Computed values

| Formula | Symmetry | Case | Theory | Result |
|---|---|---|---|---|
| Ta3VN4O4 | No. 8 | uniaxially strained by -3% along [010] | DFT-PBEsol | total energy per atom referenced to zero strain 9.926 meV/atom; σ_uniaxial (tensile > 0) -7.822 GPa |
| Ru2GeSi | P21 | +1.5% uniaxial strain along [010] | DFT-r2SCAN | total energy per atom referenced to zero strain 1.644 meV/atom; σ_uniaxial (tensile > 0) 2.506 GPa |
| W2SSe3 | - | two-dimensional (2D) nanosheet, uniaxial strain of -0.8% in the sheet plane, transverse to the shortest primitive vector | PET-MAD-S 1.6+D3(BJ) (machine-learned potential) | total energy per atom referenced to zero strain 0.718 meV/atom; uniaxial stress as force per unit width (positive for tension) -0.940 N/m |
| tungsten sulfide WS2 | No. 194 | uniaxially strained by +3% along [11-20] | GFN1-xTB (tight binding) | total energy per atom referenced to zero strain 8.525 meV/atom; σ_uniaxial (tensile > 0) 5.142 GPa |